TM gives Cd3HgZn4S8 (R3m) (remark: doubtful: it includes the strain energy of another functional's geometry) a formation energy of -0.59 eV per atom.
rev-vdW-DF2 predicts that Ti4PtS10 (C2/m) has a formation energy of -1.25 eV per atom.